Calculated properties

According to PET-OMat-S (machine-learned potential), AuAg₆Co₅ in P3m1 has an average volume per atom of 15.1 Å³ per atom.